{"compound": "ZnPdLa", "space_group": "P6_3/mmc", "method": "DFT (r2SCAN)", "average Bader charge of La [e]": 1.49, "average Bader charge of Pd [e]": -1.23, "average Bader charge of Zn [e]": -0.26}
{"compound": "Y2VPd9", "space_group": "P4/mmm", "method": "DFT (r2SCAN)", "average Bader charge of Y [e]": 1.73, "average Bader charge of V [e]": 1.28, "average Bader charge of Pd [e]": -0.53}
{"compound": "Fe6Co2N", "space_group": "I4/mmm", "method": "DFT (r2SCAN)", "average Bader charge of Fe [e]": 0.31, "average Bader charge of Co [e]": -0.20, "average Bader charge of N [e]": -1.49}
{"compound": "Ga9Pd2Mg3", "space_group": "Immm", "method": "DFT (r2SCAN)", "average Bader charge of Mg [e]": 1.60, "average Bader charge of Pd [e]": -0.93, "average Bader charge of Ga [e]": -0.33}
{"compound": "Mg6Rh", "space_group": "Cmcm", "method": "DFT (r2SCAN)", "average Bader charge of Rh [e]": -5.65}
{"compound": "ZnSbF5", "space_group": "Cc", "method": "DFT (r2SCAN)", "average Bader charge of Zn [e]": 1.52, "average Bader charge of Sb [e]": 2.26, "average Bader charge of F [e]": -0.76}
{"compound": "BaSn2Bi", "space_group": "Cm", "method": "r2SCAN+rVV10", "average Bader charge of Ba [e]": 1.20, "average Bader charge of Sn [e]": -0.38, "average Bader charge of Bi [e]": -0.45}
{"compound": "CuPd4Fe3", "space_group": "P4/mmm", "method": "DFT (r2SCAN)", "average Bader charge of Fe [e]": 0.61, "average Bader charge of Pd [e]": -0.51, "average Bader charge of Cu [e]": 0.20}
{"compound": "Mn2Li14Se9", "space_group": "P-3", "method": "DFT (r2SCAN)", "average Bader charge of Li [e]": 0.88, "average Bader charge of Mn [e]": 1.05, "average Bader charge of Se [e]": -1.61}
{"compound": "PuS2", "space_group": "P4/nmm", "method": "DFT (r2SCAN)", "average Bader charge of Pu [e]": 1.85, "average Bader charge of S [e]": -0.93}
{"compound": "GaNb3N", "space_group": "Cmcm", "method": "DFT (r2SCAN)", "average Bader charge of Nb [e]": 0.96, "average Bader charge of Ga [e]": -1.12, "average Bader charge of N [e]": -1.76}
{"compound": "Tl2Mn3Br8", "space_group": "C2/m", "method": "r2SCAN+U+rVV10", "average Bader charge of Tl [e]": 0.71, "average Bader charge of Mn [e]": 1.36, "average Bader charge of Br [e]": -0.69}